Calculated properties

MgZn3Se4 (space group P-43m), point defect Ar_i, an ordered alloy / r2SCAN meta-GGA (remark: the guest may have taken a host atom's site) / distance from the Ar atom to its nearest neighbour, Zn (charge +2) 2.81 Å